Simulation summary

We ran r²SCAN on the (12-1) surface of Bi15O21(BO3) (P1) and found that its surface formation energy is 0.17 J/m².
We ran r2SCAN+rVV10 on the (10-3) surface of YSc3O6 (P21/m) and found that its surface formation energy is 1.67 J/m².
We ran r²SCAN on the (100) facet of GaZn3Ti4 (Pmmm, No. 47) and found that its surface formation energy is 2.08 J/m².
We ran r²SCAN on the (112) facet of Mn2TaB4 (Immm, No. 71) and found that its surface formation energy is 2.44 J/m².
We ran r²SCAN on the (0001) surface of SrBi2O6 (P-31m) (remark: perhaps lowered by a distortion) and found that its surface formation energy is 1.47 J/m².
When the (320) facet of Al2SiTe (Pna21, No. 33) is calculated with r²SCAN, the surface formation energy is 0.66 J/m².
When the (01-1) facet of BiCeSrBaO6 (P-1, No. 2) is calculated with r2SCAN+rVV10, the surface formation energy is 1.09 J/m².
We ran r²SCAN on the (011) facet of PbPd4As3 (Imm2, No. 44) and found that its surface formation energy is 0.71 J/m².